Crystal  Symmetry  Theory  Remark  Formation energy referenced to the Pm phases of Sn2GeSiO8 and Zr2GeSiO8 [meV atom⁻¹]
ZrSnGeSiO8  Pm  rigid-ion Morse (force field)  doubtful: the cell and its end members may not have kept one structure  0.675